Calculated properties

Calculations on a surface Al atom (bonded to 6 Ru and 2 Al, and to O of the adsorbate; level with the adsorbate-free surface's top heavy atom) beside reacted MoO2Cl2 (split into Cl2MoO (on Al and Ru) and O (on Al and Ru)) on pristine RuAl (110) facet (surface concentration Γ = 1.00 nm⁻²) with RPBE ΔSCF on r²SCAN+rVV10 geometries (remark: its lab check passed, but had no case like this; its calibration, in a metal, may not carry over; other products may be lower) yield an Al 2p3/2 binding energy (referenced to the Fermi level, calibrated to one measured line) of 72.14 eV.
Calculations on an Al atom (bonded to 2 C and Cl, and to O of the surface) of intact adsorbed AlMe2Cl on 4H-SiC(0001) with each outermost Si capped by one OH (surface concentration Γ = 1.02 nm⁻²) with HSE06 ΔSCF on r²SCAN+rVV10 geometries (remark: its lab check passed, but had no case like this; an idealized termination; its calibration, in a metal, may not carry over) yield an Al 2p3/2 core-electron binding energy (CEBE) from the adsorbate-free substrate's vacuum level on a scale anchored to one measured line of 78.07 eV.
Calculations on a surface Al atom (bonded to 4 O; 2.9 Å below the adsorbate-free surface's top heavy atom) beside reacted CF2 (turned into CH2F2O (with H2O from the slab, with no bond to the surface)) on amorphous Al2O3 with 7.2 OH per nm² (coverage 0.90 per nm²) with r²SCAN ΔSCF on r²SCAN+rVV10 geometries (remark: its lab check passed, but had no case like this; one small patch, and a learned potential made the glass; the surface is metastable, as it has a lower form; its calibration, in a metal, may not carry over; other products may be lower) yield an Al 2p3/2 core-electron binding energy (CEBE) from the adsorbate-free substrate's vacuum level on a scale anchored to one measured line of 79.53 eV.
With r²SCAN ΔSCF on r²SCAN+rVV10 geometries, we obtain for an Al atom (bonded to 3 Cl, and to 3 N of the surface) of intact adsorbed AlCl3 on AlN(0001) surface with 3/4 of the topmost Al atoms terminated by NH2 and the remaining 1/4 by NH3 (surface concentration Γ = 1.00 nm⁻²) (remark: its lab check passed, but had no case like this; the slab has an unscreened polarization field; the slab's own field lowers the top's lines by roughly 0.55 eV against the substrate's; its calibration, in a metal, may not carry over) an Al 2p3/2 core-electron binding energy (CEBE) from the adsorbate-free substrate's vacuum level on a scale anchored to one measured line of 77.63 eV.
Calculations on an Al atom (in C4H10Al; bonded to 2 C, and to O of the surface) of reacted AlEt3 (split into C4H10Al (on O) and C2H5 (on Si)) on a-SiO2 (4.1 OH/nm²) (surface concentration Γ = 0.69 nm⁻²) with PBEsol ΔSCF on r²SCAN+rVV10 geometries (remark: its lab check passed, but had no case like this; one small patch, and a learned potential made the glass; the surface is metastable, as it has a lower form; its calibration, in a metal, may not carry over; other products may be lower) yield an Al 2p3/2 core-electron binding energy (CEBE) from the adsorbate-free substrate's vacuum level on a scale anchored to one measured line of 79.16 eV.
Calculations on an Al atom (in C3H11AlN; bonded to 2 H and N, and to 3 Cu of the surface) of reacted AlH3(NMe3) (split into C3H11AlN (on Cu) and H (on Cu)) on clean (111) surface of copper (surface concentration Γ = 1.14 nm⁻²) with RPBE ΔSCF on r²SCAN+rVV10 geometries (remark: its lab check passed, but had no case like this; its calibration, in a metal, may not carry over; other products may be lower) yield an Al 2p3/2 binding energy (referenced to the Fermi level, calibrated to one measured line) of 73.02 eV.
With PBEsol ΔSCF on r²SCAN+rVV10 geometries, we obtain for a surface Al atom (bonded to 7 Al, and to 2 O of the adsorbate; 0.1 Å above the adsorbate-free surface's top heavy atom; one of 2 alike) beside reacted O3 (split into 3 × O (on Al)) on clean (111) surface of aluminum (surface concentration Γ = 0.91 nm⁻²) (remark: its lab check passed, but had no case like this; other products may be lower) an Al 2p3/2 binding energy (referenced to the Fermi level, calibrated to one measured line) of 73.52 eV and an Al 2p3/2 chemical shift referenced to the substrate's own Al 2p3/2 line of 0.87 eV.
Calculations on a surface Al atom (bonded to 6 Ni and 2 Al, and to N of the adsorbate; 0.4 Å above the adsorbate-free surface's top heavy atom; one of 2 alike) beside intact adsorbed Ti(NMe2)4 on pristine NiAl (110) facet (surface concentration Γ = 1.08 nm⁻²) with RPBE ΔSCF on r²SCAN+rVV10 geometries (remark: its lab check passed, but had no case like this; its calibration, in a metal, may not carry over) yield an Al 2p3/2 binding energy (referenced to the Fermi level, calibrated to one measured line) of 72.66 eV.